First-principles data

r2SCAN predicts that a (10$\bar{1}$0) surface slab of Nb$_{2}$Co$_{3}$Sn (about 9 Å thick (on the ordered crystal's own axes), with Ni for the outermost Co) has a computed band gap of 0.0 eV. HSE06 gives the (110) surface of Ir4Zn5 (I4/mmm) (5.6 Å film) a computed band gap of 0.0 eV.